## Sr2ZrTiO6 (P4mm)
LDA results
density: 5.350 g cm⁻³
avg. NN distance r$_{NN}$: 2.084 Å
a: 3.967 Å
unit-cell edge length c: 8.095 Å
average distance from the Sr site to its 4 nearest neighbors: 2.612 Å

## InN (P-6m2), started as P-6m2
PBE+D3(BJ) results
density: 6.756 g cm⁻³
avg. NN distance r$_{NN}$: 2.098 Å
a: 3.634 Å
unit-cell edge length c: 5.537 Å
minimum distance from In to any other atom: 2.098 Å
measured: InN (P63mc): density = 6.81 g/cm³ (298 K)

## LiMgH$_2$ (#123)
r2SCAN results
density: 1.163 g cm⁻³
avg. NN distance r$_{NN}$: 2.030 Å
a: 3.729 Å
average distance from the Mg site to its 4 nearest neighbors: 1.864 Å

## cubic STO, under uniaxial strain of -0.5% in the [001] direction
PBEsol results
density: 5.167 g cm⁻³
avg. NN distance r$_{NN}$: 2.105 Å
shortest bond length from Sr to its first coordination sphere: 2.750 Å
d$_{max}$ from Sr to its first coordination shell: 2.758 Å
average strain perpendicular to the loading direction: 0.117 %
measured: unstrained SrTiO3 (Pm-3m): density = 5.12 g/cm³ (293 K)

## NaYOS (#25)
PBEsol results
density: 2.967 g cm⁻³
avg. NN distance r$_{NN}$: 2.329 Å
a: 3.809 Å
cell length b: 4.246 Å
unit-cell edge length c: 5.535 Å
average distance from the Na site to its 4 nearest neighbors: 2.556 Å

## ordered Li$_2$ZnSi$_{0.5}$Ge$_{0.5}$O$_4$ (#6)
PBEsol results
density: 3.861 g cm⁻³
avg. NN distance r$_{NN}$: 1.798 Å
a: 4.988 Å
cell length b: 6.140 Å
unit-cell edge length c: 5.438 Å
lattice parameter β (conventional cell): 90.07 degrees

## Na2MnZnP2 (P-4m2)
PBE results
density: 3.382 g cm⁻³
avg. NN distance r$_{NN}$: 2.645 Å
a: 4.034 Å
unit-cell edge length c: 6.886 Å
average distance from the P site to its 4 nearest neighbors: 2.470 Å

## GST (#8)
PBE results
density: 5.875 g cm⁻³
avg. NN distance r$_{NN}$: 2.848 Å
a: 13.68 Å
cell length b: 6.121 Å
unit-cell edge length c: 9.654 Å
lattice parameter β (conventional cell): 134.1 degrees
measured: Ge2Sb2Te5 (trigonal, P-3m1): density = 6.35 g/cm³ (single crystal, X-ray density)

## GeTiO$_4$ (#113)
PBE results
density: 4.988 g cm⁻³
avg. NN distance r$_{NN}$: 1.923 Å
a: 4.551 Å
unit-cell edge length c: 5.931 Å
average distance from the Ge site to its 6 nearest neighbors: 1.927 Å

## LiV$_2$O$_4$ (#227), under uniaxial strain of -3% in the [001] direction
PBEsol results
density: 4.289 g cm⁻³
avg. NN distance r$_{NN}$: 1.907 Å
shortest bond length from V to its first coordination sphere: 1.946 Å
d$_{max}$ from V to its first coordination shell: 1.964 Å
average strain perpendicular to the loading direction: 1.002 %

## Sr$_2$TiMnTe$_6$ (#164)
PBEsol results
density: 6.035 g cm⁻³
avg. NN distance r$_{NN}$: 2.855 Å
a: 7.392 Å
unit-cell edge length c: 6.068 Å
average distance from the Mn site to its 8 nearest neighbors: 2.764 Å

## MnCoPtNi (#47)
PBEsol results
remark: doubtful
density: 12.80 g cm⁻³